Ru(0001)-(2×2) with 0.25 ML of O in hcp sites, surface Ru atom (bonded to 9 Ru, and to Xe of the adsorbate; 1.2 Å below the adsorbate-free surface's top heavy atom) beside reacted XeF2 (split into Xe (on Ru) and 2 × F (on Ru)), adsorbed at an areal density of 0.99/nm² by r²SCAN on r²SCAN+rVV10 geometries (remark: other products may be lower) -> ground-state Bader charge of Ru 0.02 e, net Bader charge of the core-ionized ruthenium atom, core-hole charge included -0.26 e